1. molybdenum(IV) selenide, 2D sheet: PET-MAD-S 1.6 (machine-learned potential) mean 2D Young's modulus 97.97 N/m
2. Ge₉SnSi₂ (Cm), +4.5% [010] uniaxial strain: DFT-r2SCAN V/N 24 Å^3/atom
3. MoTiS₄ (P-6m2), -1.5% [1-100] uniaxial strain: rev-vdW-DF2 mean transverse strain ε_trans 0.327 %
4. lutecium (P6₃/mmc), biaxial ε_∥ = +1%, (0001) plane: optB88-vdW electronic density of states near the Fermi level (within about 0.2 eV) 1.610 states/eV per atom, Fermi velocity averaged over the Fermi surface 3.295 10⁵ m/s, strain energy E_s 2.001 meV per atom, average in-plane stress (tensile positive) 1.129 GPa